Simulation summary

elementary step CH3C(C)NH2* + * → CH3C(C)NH* + H* on Rh(111) by optB88-vdW//rev-vdW-DF2 (remark: not checked against measurements) => reaction energy E_rxn, non-interacting separate adsorbates 0.18 eV